Simulation summary

transition-state theory on optB88-vdW//r2SCAN+rVV10 predicts that the reaction Ru(tmm)(CO)3 → Ru(tmm)(CO)2* + CO (Ru(tmm)(CO)3 = tricarbonyl(trimethylenemethane)ruthenium) at a full inhibitor layer of aniline (bound by aniline → C6H6N* + H*; 2.7 per nm²) on bare amorphous Al2O3 (1.11 nm² cell, gas at 10 Pa) (remark: not checked against measurements; an unconfirmed saddle; one patch of a glass that a learned potential made; with estimated vibrations) has a log10 of the site-normalized net reaction rate in s⁻¹ at 150 °C, with competing channels neglected of -17.2, a log10 of the site-normalized net reaction rate in s⁻¹ at 250 °C, with competing channels neglected of -13.6 and a log10 of the site-normalized net reaction rate in s⁻¹ at 350 °C, with competing channels neglected of -11.3. rev-vdW-DF2//r2SCAN+rVV10 predicts that the reaction [C4H9S]* + RuCpEt(CO)2 → Et* + [C4H9S]Ru(C5H5)(CO)2 (RuCpEt(CO)2 = dicarbonyl(cyclopentadienyl)(ethyl)ruthenium) at a full inhibitor layer of butanethiol (bound by BuSH → C4H9S* + ½ H2; 6.1 per nm²), less one molecule per cell, on bare Cu(111) (1.48 nm² cell) (remark: not checked against measurements; from a constrained structure, not a true saddle) has a ΔE‡ relative to the separated reactants of 4.08 eV and an energy barrier with respect to the adsorbed state of 4.54 eV. r2SCAN+rVV10 gives the reaction O-[C3H9Si]* + MoO2Cl2 → O-MoOCl2(O[C3H9Si])* at a full inhibitor layer of (dimethylamino)trimethylsilane (bound by SiMe3(NMe2) + H* → SiC3H9* + C2H7N; 3.3 per nm²), less one molecule per cell, on Si$_{0.5}$Ge$_{0.5}$(100) with OH on each dimer's Si and H on its Ge, on alternate sides of the row (1.22 nm² cell) (remark: one random arrangement of the alloy) a smaller reactive Si-O separation at the transition state of 1.95 angstrom, a longer reacting Si–O bond distance at the saddle point of 2.01 angstrom and a reacting Mo-O distance at the transition state of 2.08 angstrom. transition-state theory on HSE06-D3(BJ)//r2SCAN+rVV10 predicts that the reaction Ru(tmm)(CO)3 → Ru(tmm)(CO)2* + CO (Ru(tmm)(CO)3 = tricarbonyl(trimethylenemethane)ruthenium) at a full inhibitor layer of (dimethylamino)trimethylsilane (bound by SiMe3(NMe2) + H* → SiC3H9* + C2H7N; 3.1 per nm²) on hydroxylated monoclinic HfO2(-111), with 2.3 terminal OH and 2.3 bridging OH per nm² (1.31 nm² cell, gas at 10 Pa) (remark: not checked against measurements; from a constrained structure, not a true saddle; with estimated vibrations) has an Arrhenius activation energy E$_{a}$ with the adsorbed state as initial state, T = 250 °C of 4.80 eV, a common logarithm of the forward reaction rate coefficient (per second, from the adsorbed state) at 250 °C of -33.4 and a log10 of the reactive sticking coefficient at 250 °C of -47.6. transition-state theory on optB88-vdW//r2SCAN+rVV10 predicts that the reaction O-H* + MoO2Cl2 → O-MoO2Cl* + HCl at a full inhibitor layer of phenol (bound by phenol + OH* → C6H5O* + H2O; 4.1 per nm²), less one molecule per cell, on amorphous SiO2 with 4.1 OH per nm² (1.45 nm² cell, gas at 10 Pa) (remark: not checked against measurements; one patch of a glass that a learned potential made; the slab has a lower form; with estimated vibrations) has an Arrhenius activation energy E$_{a}$ with the adsorbed state as initial state, T = 400 °C of 1.41 eV, a common logarithm of the forward reaction rate coefficient (per second, from the adsorbed state) at 400 °C of 1.1, a log10 of the rate constant of the reverse reaction in s⁻¹ at 400 °C of 11.6 and a log10 of the reactive sticking coefficient at 400 °C of -11.5. HSE06-D3(BJ)//r2SCAN+rVV10 gives the reaction MoCl5 → MoCl4* + Cl* at a full inhibitor layer of acetic acid (bound by AcOH + OH* → C2H3O2* + H2O; 4.1 per nm²), less one molecule per cell, on amorphous MoO3 with 4.1 OH per nm² (a model of molybdenum's native oxide) (1.46 nm² cell) (remark: not checked against measurements; from a constrained structure, not a true saddle; its electronic state is in doubt; may be too low, as electrons probably enter the slab's coarsely sampled conduction band; one patch of a glass that a learned potential made; the reference layer relaxed to a lower form) an energy barrier with respect to the adsorbed state of 0.36 eV. r2SCAN+rVV10 gives H2 adsorbed on a full inhibitor layer of (dimethylamino)trimethylsilane (bound by SiMe3(NMe2) → SiC5H14N* + ½ H2; 2.0 per nm²) on clean tungsten (110) surface (1.48 nm² cell) an adsorption-induced dipole moment per cell, positive if its positive end points away from the surface of 0.00 e Å, a Φ(with adsorbate) − Φ(without adsorbate) of 0.01 eV, a ΔZPE for adsorption of 0.03 eV and an entropy change on adsorption (harmonic approximation, 250 °C, 1 bar) of -50 J/(mol K). r2SCAN+rVV10 predicts that the reaction [C2H3O2]* + HfCp2Me2 → Me* + [C2H3O2]Hf(C5H5)2Me* (HfCp2Me2 = bis(cyclopentadienyl)dimethylhafnium) at a full inhibitor layer of acetic acid (bound by AcOH → C2H3O2* + ½ H2; 7.6 per nm²) on clean ruthenium (0001) surface (1.57 nm² cell) (remark: not checked against measurements; from a constrained structure, not a true saddle) has a ΔE‡ relative to the separated reactants of 4.20 eV and an energy barrier with respect to the adsorbed state of 4.68 eV. transition-state theory on r2SCAN+rVV10 gives the reaction Ru(EtCp)2 → C14H17Ru* + H* (by C-H scission, on the surface's metal atoms; Ru(EtCp)2 = bis(ethylcyclopentadienyl)ruthenium) at a full inhibitor layer of 1-octanethiol (bound by OctSH → C8H17S* + ½ H2; 5.6 per nm²) on bare TiN(100) (1.78 nm² cell, gas at 10 Pa) (remark: not checked against measurements; from a constrained structure, not a true saddle; its electronic state is in doubt; the final products' energy is unknown; with estimated vibrations) a log10 of the site-normalized net reaction rate in s⁻¹ at 150 °C, with competing channels neglected of -78.0, a log10 of the site-normalized net reaction rate in s⁻¹ at 250 °C, with competing channels neglected of -63.3 and a log10 of the site-normalized net reaction rate in s⁻¹ at 350 °C, with competing channels neglected of -53.2. optB88-vdW//r2SCAN+rVV10 gives the reaction HfCl4 → HfCl4* (between the inhibitors) at a full inhibitor layer of butylphosphonic acid (bound by BuPO3H2 → PC4H10O3* + H*; 2.8 per nm²) on (0001) surface of wurtzite CoO bearing 5.7 bridging OH groups per square nanometre, representing cobalt native oxide (1.40 nm² cell) (remark: not checked against measurements; this method nearly closes the oxide's gap) an E(adsorbed products) − E(separated reactants) of -2.15 eV. transition-state theory on rev-vdW-DF2//r2SCAN+rVV10 gives H2 adsorbed on a full inhibitor layer of pyridine (bound by pyridine → C5H4N* + ½ H2; 4.2 per nm²) on bare Pt(111) (1.67 nm² cell, gas at 10 Pa) (remark: r2SCAN+rVV10 missed its lab check on layers' densities and losses) a log10 of the fractional coverage of physisorbed or chemisorbed intact molecules in equilibrium with the gas at 250 °C, not counting reactions of -7.8. transition-state theory on rev-vdW-DF2//r2SCAN+rVV10 predicts that MoOF4 adsorbed on bare TaN(100), cubic phase, distorted (1.54 nm² cell) (remark: not checked against measurements; a structure isn't fully relaxed; its electronic state is in doubt; the ideal slab's distortion is peculiar to this cell) has an activation energy for molecular desorption from the Arrhenius equation at 250 °C of 5.50 eV, a log10(k$_{des}$/s⁻¹) for molecular desorption at 150 °C of -46.6, a log10(k$_{des}$/s⁻¹) for molecular desorption at 250 °C of -34.0, a log10(k$_{des}$/s⁻¹) for molecular desorption at 350 °C of -25.6 and a log10(k$_{des}$/s⁻¹) for molecular desorption at 450 °C of -19.4.